First-principles data

* trigonal CdZnSSe (space group P3m1): PBE+D3(BJ) lowest optical phonon at the zone centre (negative if imaginary) 41.39 cm⁻¹
* hexagonal rhodium boride (Rh₅B₄) (space group P6₃/mmc), -0.5% uniaxial strain along [11-20]: r2SCAN (remark: doubtful) density of states within about 0.4 eV of the Fermi level 0.314 states/eV per atom
* tetragonal niobium chromium nitride (Nb₄CrN₅) (space group I4/mmm): PBEsol (remark: not the ground state) net moment 0.27 μB/atom
* tetragonal hafnium titanium zirconium oxide (HfTiZr₂O₈) (space group I4̄2m), +1.5% biaxial strain in the (001) plane: r2SCAN energy relative to the unstrained cell 7.901 meV/atom, mean in-plane stress, positive in tension 7.509 GPa
* TiSe2, sheet: r2SCAN work function 5.42 eV
* trigonal sodium platinum palladium carbide (Na₄PtPdC₄) (space group P3̄m1): HSE06@PBE calculated smallest direct gap 1.386 eV
* trigonal magnesium zinc oxide (Mg₂ZnO₃) (space group P3̄m1): optB88-vdW mean electron mass 0.30 m_e
* Au6SnSb (space group Pmm2), on the lattice of Cu6SnSb: LDA density of states within about 0.2 eV of the Fermi level 0.226 states/eV per atom